Task: estimate the HSE06 ΔSCF on r2SCAN+rVV10 geometries result for a C atom (in C2H5Cl3Mo; bonded to 3 H and C) of the adsorbed product of the step O-MoCl4* + BEt3 → O-MoEtCl3* + BEt2Cl (earlier: MoCl5 binds at O-H and loses Cl as HCl) on α-cristobalite SiO$_{2}$(101) surface with 4.9 single silanol groups per nm² (adsorbate coverage of 0.61 per nm²) (remark: not checked against measurements; the product may have lower forms).
Answer: core-level C 1s binding-energy shift (relative to C bonded to 3 H and C in gaseous BEt3) 0.25 eV